Simulation summary

(-111) surface of monoclinic HfO2, hydroxylated with 2.3 terminal and 2.3 bridging OH groups per nm², after exchange of OH for Br at 3.1 per nm², recoil ejection of HfBr from the surface, kick along the outward normal to the group HfBr as a whole with ligands that it shared with its neighbours, which has 5 Hf-O, 1 Hf-Br and 1 Br-Hf bonds to the surface and whose Hf lies 2.05 Å below the highest atom, 1.31 nm² cell at 0 K, one trajectory after a recoil of 23.82 eV, the departing fragment being the kicked atoms with any ligands that hung on them, less any that have broken away; r2SCAN molecular dynamics; maximum backward pull on the departing fragment: 7.78 eV/Å; rise of the departing fragment at the peak restoring force: 2.82 Å
trifluoroacetylacetone (enol) adsorbed on bare C54-TiSi2(001), coverage 0.64 per nm², intact; r2SCAN+rVV10 (remark: the thin slab distorts; the surface is metastable, as it has a lower form); sum of the net atomic Bader charges over the adsorbate: -1.40 e; work function shift upon adsorption: -0.30 eV
gas-phase abstraction SiH(N(CH3)2)3 + O → Si(N(CH3)2)3 + OH; r2SCAN-D4//ωB97X-D3(BJ); molar reaction enthalpy ΔrH at T = 298 K: -62.1 kJ/mol
H2 adsorbed on Ir(211) precovered with 9.1 H per nm², 1.09 nm² cell; rev-vdW-DF2 (remark: this method missed its lab check on clean surfaces; an adsorbed state may be short-lived; it may split as it lands); ΔE_ads relative to the clean surface (positive = weaker adsorption): -0.01 eV
initially clean w-ZnO(10-10) with 4.5 × 10¹⁴ adsorbed H atoms/cm², 1.34 nm² cell; rev-vdW-DF2//r2SCAN+rVV10; change in the vacuum level from the unmodified surface, with potentials aligned deep in the slab: 0.24 eV
adsorbate-free diamond(001)-2×1, neutral As atom on C's site, 1.01 nm² cell; r2SCAN+rVV10 (remark: a carrier lies partly on the slab's underside; its electronic state is in doubt; the reference's carrier lies at the surface, so it depends on that one's depth); Bader partial charge on arsenic in the 2nd atomic layer: 1.51 e; Bader charge of the As atom (in the fourth atomic layer (under a dimer row)): 1.70 e; Bader charge of the As atom (in the ninth atomic layer): 1.72 e
intermediate in aqueous H2PO4⁻ cleavage of the Si-N bond of SiH(OH)2-NHSiH3, a Si3N4 cluster model, 3 further explicit waters, etchant at 1 mol/L, associative path; at this point: adduct; ωB97M-V/SMD//B3LYP-D4; Wiberg bond index of the Si–N bond to the leaving group: 0.35; q_IAO(central Si): 1.60 e; net atomic charge of the leaving N from IAO population analysis: -0.94 e
Hf2Si2O5N2 in non-crystalline form, one He atom, at one cell's bottleneck, in a ring of 3 Hf, 2 Si, 2 N and 3 O atoms, centred 1.93 Å from the nearest atom of the undisturbed glass, closest contact He to O 2.08 Å, at the transition state; r2SCAN+rVV10 (remark: a learned potential made the glass); QTAIM charge of He: -0.04 e; maximum atomic displacement of the glass: 0.29 Å; energy cost of deforming the glass: 0.19 eV
a-InGaZnO (In:Ga:Zn = 2:3:1), O atom (bonded to 2 Ga; to 1 In and 2 Ga without the defect; 2.96 Å from the defect) at interstitial H (charge -1; as a hydroxyl; nearest metals Ga at 2.5 Å, In at 2.7 Å, Ga at 2.9 Å, In at 2.9 Å and Ga at 3.1 Å); LAK on r2SCAN geometries (remark: such values missed their lab check; a learned potential made the glass; metals trap two of the electrons, and in HSE06 such forms are almost never as stable as charge +1); electric quadrupole coupling constant C_Q of the O-17 nucleus: 4.43 MHz
HfS2, P-3m1 phase, with 11.1% of Hf replaced by Re (1.7 × 10^21 cm^-3), bulk layered crystal, periodic array of neutral dopants, at the undoped r2SCAN+rVV10 lattice, no spin-orbit coupling; r2SCAN on r2SCAN+rVV10 geometries (remark: not checked against measurements); majority-spin energy shift due to doping of the lowest-lying state of the split conduction band bottom: -1.767 eV; spectral weight of the lowest sublevel of the split conduction band edge (majority spin): 10 %; energy shift upon doping of the second-lowest majority-spin level of the split conduction band minimum: -1.710 eV; w2 of the split conduction band minimum (majority spin): 10 %; ΔE on doping of the third-lowest level into which the CB edge splits, majority spin: 0.201 eV; share of spectral weight in the third-lowest sublevel of the split CBM, majority spin: 73 %
reaction NiCp(NO)* → Ni(NO)* + (Cp)* on Si-terminated NiSi2(111) precovered with 7.8 H per nm², 1.15 nm² cell; harmonic transition-state theory on RPBE//rev-vdW-DF2 (remark: the layer rearranges into a higher form than its reference, and a lower one may exist; the path may rise further; only an estimate, as no saddle converged; may be too fast, as any rise to the separated fragments isn't counted); log₁₀ of the reaction probability per gas-surface collision at 300 °C, without blocking by the layer: -25.8
the reaction ScBr3* → ScBr2* + Br* on Al/Sc-terminated Al3Sc(111) precovered with 10.3 Sc per nm², 1.16 nm² cell; harmonic transition-state theory on rev-vdW-DF2 (remark: this method missed its lab check on clean surfaces' barriers; may be too fast, as any rise to the separated fragments isn't counted); log10 of the probability of reaction per surface impingement from the gas at 300 °C: 0.0
Si adatom on the mixed Mo–Si termination of C11b MoSi2(103), ideal cut; DFT-r2SCAN (remark: this method missed its lab check on pure metals' adatoms; may include the magnetism of the slab's underside; this ideal face wouldn't be stable in equilibrium); barrier height for migration along the [010] direction: 0.57 eV; diffusion barrier along [010] measured from the lowest-energy metastable state on the pathway: 0.31 eV; migration energy barrier transverse to [010]: 1.04 eV
a Ge dangling bond (backed by two Si and one Ge) near the interface of SiO2 on relaxed Si0.5Ge0.5(001), 0.5 Å into the Si0.5Ge0.5 from interface 2, total charge 0, reaction: Ge-H → bare Ge + H in a nearby bond; HSE06 + transition-state theory with a kT/h prefactor (remark: one path at one site in one model; more than one step, with one saddle converged; this method missed its lab check); log10 of the forward rate constant (s⁻¹) from the ZPE-corrected barrier at 125 °C: -14.9; log10 of the forward rate constant (s⁻¹) from the ZPE-corrected barrier at 400 °C: -3.3
In-Zn-O in the amorphous phase (In:Zn at. ratio 2:1), O atom (neighbours Zn at 2.07 Å (which has 4 O), In at 2.12 Å (4 O), In at 2.17 Å (6 O), In at 2.24 Å (6 O)), defect-free, quenched sample 1, 1 eV broadening, energy scale calibrated to ZnO's measured peak; r2SCAN with a full core hole (remark: such values missed their lab check; a learned potential made the glass); O K-edge onset energy (σ = 0.25 Mb): 531.74 eV; centroid energy of the O K-edge absorption spectrum between 528 and 548 eV: 538.23 eV; position of the 1st of 3 absorption peaks at the O K edge: 534.3 eV; hν at the 2nd of 3 O K-edge absorption maxima: 537.8 eV; energy of the 3rd of 3 absorption maxima at the oxygen K edge: 544.3 eV
β-Si3N4(0001) termination carrying 6.0 OH + 6.0 NH per nm², N atom (in C16H40N4Ta, which has no bond to the surface; bonded to 2 C and Ta; one of 2 alike) of reacted Ta(NtBu)(NEt2)3 (turned into C16H40N4Ta (with H from the slab, with no bond to the surface)), coverage 0.67 per nm²; r2SCAN+rVV10 (remark: the surface is metastable, as it has a lower form; other products may be lower); length of the N–C bond: 1.47 Å; length of the N–Ta bond: 1.99 Å; height above the topmost non-hydrogen atom of the adsorbate-free surface: 4.1 Å
amorphous Ga-Zn oxide (Ga:Zn = 5:1), O atom (neighbours Ga at 1.94 Å (which has 3 O), Zn at 2.01 Å (4 O), Ga at 2.03 Å (4 O), Ga at 2.05 Å (5 O); 2.3 Å from the defect) at an O vacancy (charge 0; the missing O was bonded to 3 Ga; nearest metals Ga at 1.5 Å, Ga at 1.6 Å, Ga at 2.1 Å, Ga at 3.6 Å and Ga at 3.7 Å), 1 eV broadening, energy scale calibrated to ZnO's measured peak; r2SCAN with a full core hole (remark: not checked against measurements; a learned potential made the glass); cross section at the 1st of 5 maxima in the O K-edge NEXAFS spectrum: 1.30 Mb; O K-edge absorption cross section at the 2nd of 5 peaks: 0.72 Mb; O K-edge XANES peak cross-section (peak 3 of 5): 0.64 Mb; O K-edge XAS intensity at the top of peak 4 of 5 (as a cross section): 0.67 Mb; O K-edge XAS intensity at the top of peak 5 of 5 (as a cross section): 0.41 Mb
HCOOH* → HCO* + OH* on CH2CHCH2-precovered Ru(0001) (2.9 CH2CHCH2/nm²), 1.02 nm² cell; r2SCAN+rVV10//rev-vdW-DF2 (remark: the same calculation in rev-vdW-DF2 missed its lab check on clean surfaces' barriers; an adsorbed state may be short-lived); reverse barrier referenced to the products adsorbed separately: 0.83 eV
B-Nb2O5 (C2/c), Zr on Nb's site; r2SCAN with HSE06 band edges (remark: this method missed its lab check); most positive stable charge state: 1 e; q_min (lowest stable charge state): -1 e
bixbyite indium oxide (Ia-3), Ir(In) center, on the In site with 6 O neighbours at a mean 2.18 Å, net spin 1 μB at charge +1 and 0 μB at charge 0; HISS (remark: the carrier changes its orbital on the way; the host also self-traps holes; such barriers missed their lab check, and real ones can be far lower); Marcus barrier for valence-band hole capture by the 0 charge state: 0.95 eV
a-Al2O3/a-InGaZn4O7 stack, O atom (bonded to 2 Zn at 1.89 to 1.93 Å and 1 In at 2.01 Å; 6.0 Å from the defect's centre; 6.3 Å into the amorphous InGaZn4O7 from the interface) at N on O's site with added H (charge +5; spin moment 1 μB; 6.7 Å into the amorphous InGaZn4O7 from the interface) in a stack; DFT-HSE06 (remark: one small model of the interface; includes a wider rearrangement of the stack; an unsure alignment; atoms move off their sites); ground-state O partial charge from intrinsic atomic orbitals: -1.18 e
In-Ga-O in the amorphous phase (In:Ga at. ratio 3:1), O atom (bonded to 3 In and 1 Ga; 3.64 Å from the defect) at interstitial H (charge -1; as H on metal; nearest metals Ga at 1.7 Å, In at 2.0 Å, Ga at 2.6 Å, In at 3.6 Å and Ga at 3.7 Å); DFT-r2SCAN (remark: such values missed their lab check; a learned potential made the glass; usually not the lowest form at this charge); electric quadrupole coupling constant C_Q of the O-17 nucleus: 1.65 MHz; quadrupole asymmetry parameter η: 0.12
otherwise clean Si0.75Ge0.25(001)-2×1, band of the Si-Cl stretch of Cl bonded to Si (one mode per cell) at the reacting site before the step Cl* + H* → HCl(g) (at neighbouring atoms of two dimers in one row (Si-Cl and Si-H)), 2.4 nm² cell; r2SCAN+rVV10; harmonic wavenumber: 507 cm^-1; harmonic wavenumber after deuteration (H → D): 507 cm^-1
oxidation of the Si-C bond in Si(OH)F2-CH3 (a low-k organosilicate cluster model) by HO2⁻ in aqueous solution, 3 further explicit waters, etchant at 1 mol/L, multistep oxidation; ωB97M-V/SMD//B3LYP-D4 (remark: this method missed its lab check; probably too high, as this functional overestimates saddles with a long O-O bond); Gibbs energy of the second transition state relative to the separated reactants (C-O forms, Si-C breaks and O-O breaks, 25 °C): 97.7 kJ/mol